Calculated properties

PbCs2F6 (#164), (10-10) face, 11.1 Å film
functional: DFT-LDA
remark: doubtful: it includes the strain energy of another functional's geometry
surface energy: 0.23 J/m2

Ga4CuAu3Sr2 (#21), gallium-site tin (SnGa) (site 1 of 3), 1 in 12
functional: PET-OMat-S (machine-learned potential)
substitution energy: 0.04 eV

CuPbF4 (#12)
functional: hybrid DFT (HSE06)
remark: doubtful: it includes the strain energy of another functional's geometry
energy of formation: -2.13 eV/atom

MnTi3Zr2Sc2P4 (#35)
functional: DFT (r2SCAN)
density of states within about 0.4 eV of the Fermi level: 0.578 states/eV per atom
spin polarisation near the Fermi level: 0.71 %
largest spin moment on one atom: 3.173 μB
energy of mixing from Sc2Zr3Ti3P4 and Sc2Ti3Mn3P4 in the Pmm2 structure: -13.91 meV/atom

Sr2RaF6 (#139), (100) face, 6.3 Å film
functional: DFT (r2SCAN)
surface energy: 0.56 J/m2

IrLaGeN, (100) surface slab, about 10 Å thick (on the ordered crystal's own axes), with Co for the outermost Ir
functional: DFT (r2SCAN)
work function: 2.93 eV

AlCuAuMn (#216)
functional: DFT (r2SCAN)
remark: doubtful: it includes the strain energy of another functional's geometry
energy of formation: -0.30 eV/atom

FeMnB3 (#63)
functional: hybrid DFT (HSE06)
remark: doubtful: it includes the strain energy of another functional's geometry
energy of formation: -0.07 eV/atom